* the reaction HCN* → CH* + N* on Ru(10-11): optB88-vdW//rev-vdW-DF2 (remark: not checked against measurements) reaction energy at infinite separation of the adsorbed species -1.06 eV
* Mo (110), bare, reaction Ru(tmm)(CO)3 → C7H5O3Ru* + H* (by C-H scission; Ru(tmm)(CO)3 = tricarbonyl(trimethylenemethane)ruthenium) at a full inhibitor layer of bis(dimethylamino)dimethylsilane (bound by SiMe2(NMe2)2 → SiC6H17N2* + ½ H2; 2.0 per nm²), simulation cell cross-section 1.54 nm²: rev-vdW-DF2//r2SCAN+rVV10 (remark: not checked against measurements; the inhibitors move aside, over an unknown barrier) reaction energy to the adsorbed products, relative to the separated reactants -0.64 eV
* a-SiO2 (4.1 OH/nm²), reaction O-H* + HfCp(OMe)3 → O-Hf(OMe)3* + CpH (HfCp(OMe)3 = (cyclopentadienyl)trimethoxohafnium), simulation cell cross-section 1.45 nm²: optB88-vdW//r2SCAN+rVV10 (remark: not checked against measurements; one patch of a glass that a learned potential made; the reference surface relaxed to a lower form; the slab has a lower form) reaction energy to the adsorbed products, relative to the separated reactants -1.92 eV, reaction energy from the separated reactants to the separated products -1.01 eV, desorption energy of the gaseous by-product 0.91 eV
* HCOO* dissociation to CO2* + H* at the (211) surface of iridium: optB88-vdW//rev-vdW-DF2 (remark: not checked against measurements) reaction energy at infinite separation of the adsorbed species 0.23 eV
* the reaction CH2C* → CHC* + H* on Rh(211): RPBE//rev-vdW-DF2 (remark: not checked against measurements) reaction energy at infinite separation of the adsorbed species -0.46 eV